Compound, Symmetry, System, Theory, Result
PoI4, No. 2, "sulfur-on-iodine substitution (2-fold site), on 1 of 24 sublattice sites", HLE16, calculated highest occupied to lowest unoccupied eigenvalue gap 0.815 eV
ordered HgSn0.5Si0.5As2, No. 82, "thallium-on-mercury substitution (site 2 of 2), on 1 of 8 sublattice sites", vdW-DF3-opt1, calculated highest occupied to lowest unoccupied eigenvalue gap 0.000 eV
chalcopyrite CuInSe2, I-42d, "Sb substituting for In, 10% Sb", PBEsol, calculated highest occupied to lowest unoccupied eigenvalue gap 0.167 eV
calcium iron gallium oxide CaFeGaO4, No. 63, "neutral lithium interstitial, periodic cell with 28 atoms", DSH, calculated highest occupied to lowest unoccupied eigenvalue gap 2.968 eV; total magnetization of the cell 1 μB; maximum atom-resolved spin moment 4.224 μB
ordered In0.5Al0.5P0.875As0.125, No. 3, "tin-on-phosphorus substitution (site 3 of 5), on 1 of 14 sublattice sites", HSE06, calculated highest occupied to lowest unoccupied eigenvalue gap 0.000 eV; maximum atom-resolved spin moment 0.263 μB
ordered Cd0.2Zn0.8Te, No. 8, "lithium-on-cadmium substitution, on 1 of 5 sublattice sites", HSE06, calculated highest occupied to lowest unoccupied eigenvalue gap 0.000 eV
ordered Cd0.625Zn0.375S0.75Te0.25, No. 160, -, LDA, calculated highest occupied to lowest unoccupied eigenvalue gap 0.000 eV
α-MoTe2, -, "phosphorus-on-molybdenum substitution, on 1 of 8 sublattice sites", rev-vdW-DF2, calculated highest occupied to lowest unoccupied eigenvalue gap 0.000 eV
calcium iridium oxide Ca4IrO6, No. 167, "gallium-on-iridium substitution, on 1 of 4 sublattice sites", B1WC, calculated highest occupied to lowest unoccupied eigenvalue gap 0.000 eV; total magnetization of the cell 4 μB; maximum atom-resolved spin moment 0.874 μB
FeKFCl2, No. 123, -, HSE06, calculated highest occupied to lowest unoccupied eigenvalue gap 4.125 eV; maximum atom-resolved spin moment 3.506 μB
Al6C3N2, No. 166, "phosphorus-on-carbon substitution (4-fold site), on 1 of 12 sublattice sites", PBE0, calculated highest occupied to lowest unoccupied eigenvalue gap 0.000 eV
ordered Cd0.6Zn0.4Se0.6Te0.4, No. 1, "indium-on-zinc substitution (next to 3 Se and 1 Te), on 1 of 6 sublattice sites", LDA, calculated highest occupied to lowest unoccupied eigenvalue gap 0.000 eV
magnesium cadmium zinc oxide MgCd3Zn2O6, No. 8, "neutral hydrogen interstitial, periodic cell with 24 atoms", PBEsol+D3(BJ), calculated highest occupied to lowest unoccupied eigenvalue gap 0.000 eV
intermetallic La5Ru3Al2, No. 199, "neutral aluminum interstitial, periodic cell with 40 atoms", PBEsol, calculated highest occupied to lowest unoccupied eigenvalue gap 0.000 eV
SnTeS4, No. 31, "indium-on-tellurium substitution, on 1 of 4 sublattice sites", HSE06+D3(BJ), calculated highest occupied to lowest unoccupied eigenvalue gap 0.000 eV
Ba3GeO5, P-43m, "Ga substituting for Ge, 1 in 4", HSE06, calculated highest occupied to lowest unoccupied eigenvalue gap 0.000 eV; total magnetization of the cell 1 μB; maximum atom-resolved spin moment 0.212 μB